Hg2NpO4 [P-1]
functional: r2SCAN+rVV10
constant-volume specific heat (Cv, 298 K): 0.212 J/(g K)

AlB2-type TiB2 [P6/mmm]
functional: r2SCAN meta-GGA
phonon cutoff energy: 110 meV

Ag6TeO6 [R-3], electrons
functional: r2SCAN with spin–orbit coupling
remark: The undoped crystal's own electrons and holes change the coefficient by 10 μV/K or more up to 10¹⁹ per cm³ at 600 K and up to 10¹⁹ at 900 K, and the second set's often at heavier doping and lower temperature too. Those values hang on the gap, and on giving electrons and holes the same relaxation time. r2SCAN usually makes a gap too narrow. HSE06 gives these bands a gap of 1.20 eV
Seebeck coefficient (1e+18 cm⁻³ doping, 300 K): -424 uV/K
Seebeck coefficient (1e+19 cm⁻³ doping, 300 K): -232 uV/K
Seebeck coefficient (1e+20 cm⁻³ doping, 300 K): -79 uV/K

cubic Cs2RuCl6 (cesium hexachlororuthenate(IV)) [Fm-3m, No. 225]
functional: HSE06 hybrid DFT
optical dielectric constant: 3.22
index of refraction (n): 1.80
birefringence magnitude: 0.000
reflectivity below the band gap: 0.081
electronic polarizability volume: 26.3 Å³ per formula unit

trigonal TiGeMoO6 [P-31c, No. 163], temperature: 300 K
functional: r2SCAN+U
cutoff frequency for 50% of the phonon heat transport in 100 nm grains: 119 cm-1
cutoff frequency for 90% of the phonon heat transport in 100 nm grains: 271 cm-1

ZrAl4C4 [P-3m1]
functional: r2SCAN meta-GGA
phonon cutoff energy: 110 meV

HgZnTe2 [Pmn21], holes
functional: r2SCAN with spin–orbit coupling
remark: The undoped crystal's own electrons and holes change the coefficient by 10 μV/K or more up to 10¹⁸ per cm³ at 600 K and up to 10¹⁹ at 900 K, and the second set's often at heavier doping and lower temperature too. Those values, of which some even have their sign reversed, hang on the gap, and on giving electrons and holes the same relaxation time. r2SCAN usually makes a gap too narrow. HSE06 gives these bands a gap of 0.72 eV
Seebeck coefficient (1e+18 cm⁻³ doping, 300 K): 344 uV/K
Seebeck coefficient (1e+19 cm⁻³ doping, 300 K): 175 uV/K
Seebeck coefficient (1e+20 cm⁻³ doping, 300 K): 75 uV/K
Seebeck coefficient (1e+21 cm⁻³ doping, 300 K): 27 uV/K

orthorhombic La5Y3O12 [I212121, No. 24]
functional: r2SCAN meta-GGA
effective LO phonon energy ħω_LO: 67 meV

RbTmO2 [R-3m]
functional: r2SCAN meta-GGA
Δa/a (%) per 1% ΔV/V: 0.29
per cent change in c-axis length for a unit-cell volume change of 1 per cent: 0.41

triclinic Ag2CuPO4 [P1, No. 1], free holes
functional: HSE06 with spin–orbit coupling
peak thermoelectric power factor per relaxation time at room temperature: 11 ×10¹⁰ W/(m K² s)
peak thermoelectric power factor per relaxation time at 600 K: 23 ×10¹⁰ W/(m K² s)
peak thermoelectric power factor per relaxation time at 900 K: 29 ×10¹⁰ W/(m K² s)

rhombohedral K2Pt(IO3)6 [R-3, No. 148], free holes
functional: r2SCAN with spin–orbit coupling
remark: The holes are so heavy that they may hop rather than move in bands, which the calculation assumes
Seebeck coefficient (1e+18 cm⁻³ doping, 300 K): 694 uV/K
Seebeck coefficient (1e+19 cm⁻³ doping, 300 K): 495 uV/K
Seebeck coefficient (1e+20 cm⁻³ doping, 300 K): 298 uV/K
Seebeck coefficient (1e+21 cm⁻³ doping, 300 K): 105 uV/K

orthorhombic Sr3AlAs3 [Cmce, No. 64]
functional: HSE06 with spin–orbit coupling
intrinsic Seebeck coefficient at 900 K: -411 uV/K

AlAsS3 [C2/m], electrons
functional: HSE06 with spin–orbit coupling
peak thermoelectric power factor per relaxation time at room temperature: 19 ×10¹⁰ W/(m K² s)
peak thermoelectric power factor per relaxation time at 600 K: 44 ×10¹⁰ W/(m K² s)
peak thermoelectric power factor per relaxation time at 900 K: 68 ×10¹⁰ W/(m K² s)

antifluorite rubidium oxide
functional: r2SCAN+rVV10
constant-volume specific heat (Cv, 298 K): 0.384 J/(g K)

monoclinic SrCa2(TeO3)3 [P21, No. 4]
functional: r2SCAN meta-GGA
Raman shift of the strongest line: 802 cm-1
% of total integrated Raman intensity in the dominant peak: 23
Raman scattering efficiency S of the strongest mode: 180 ×10⁻⁹ per cm per sr
spectrally integrated Raman efficiency (all bands): 790 ×10⁻⁹ per cm per sr
average high-frequency dielectric constant ε∞: 3.22

monoclinic GdGaGe2O7 [P21/c, No. 14]
functional: r2SCAN meta-GGA
vibrational Helmholtz energy A_vib at 50 K: 73 meV/atom
vibrational Helmholtz energy A_vib at 100 K: 71 meV/atom
vibrational Helmholtz energy A_vib at 200 K: 62 meV/atom
vibrational Helmholtz energy A_vib at 298 K: 46 meV/atom
vibrational Helmholtz energy A_vib at 600 K: -38 meV/atom
vibrational Helmholtz energy A_vib at 1000 K: -204 meV/atom

orthorhombic CaV2O5 [Pmmn, No. 59], temperature: 600 K
functional: r2SCAN+U
cubic-to-harmonic force ratio in percent at classical thermal displacements: 22
percentage of the inverse lifetime of heat-carrying phonons due to four-phonon collisions: 14
wave-like tunneling share of κL in percent: 14

cubic HfZr3N [Pm-3m, No. 221]
functional: r2SCAN meta-GGA
ħω_ph at 50% of cumulative ρ(77 K): 14 meV

tetragonal BeZnSn2As4 [I-4, No. 82]
functional: r2SCAN meta-GGA
refractive index for light polarized perpendicular to the c axis: 3.538
refractive index for light polarized along the c axis: 3.475

Cu2InGaS4 [I-42m], at 300 K
functional: r2SCAN meta-GGA
cubic-to-harmonic force ratio in percent at classical thermal displacements: 21
percentage of the inverse lifetime of heat-carrying phonons due to four-phonon collisions: 15
wave-like tunneling share of κL in percent: 2

cubic Ba2BiRuO6 [Fm-3m, No. 225]
functional: r2SCAN meta-GGA
remark: has imaginary modes; without LO-TO splitting
maximum zone-center phonon frequency (no LO-TO splitting): 707 cm-1

rhombohedral Zn3BeS4 [R3m, No. 160]
functional: r2SCAN meta-GGA
refractive index for light polarized perpendicular to the c axis: 2.296
refractive index for light polarized along the c axis: 2.313

orthorhombic BaZn2Ti2O7 [Imm2, No. 44]
functional: r2SCAN meta-GGA
remark: signs depend on the cell's orientation
electronic contribution to the electro-optic coefficient r51: 1.75 pm/V
electronic contribution to the electro-optic coefficient r42: 2.02 pm/V
electronic contribution to the electro-optic coefficient r23: 1.85 pm/V
electronic contribution to the electro-optic coefficient r13: 1.45 pm/V
electronic contribution to the electro-optic coefficient r33: -1.12 pm/V

Ag4I3Br [I-42m]
functional: r2SCAN+rVV10
constant-volume specific heat (Cv, 298 K): 0.220 J/(g K)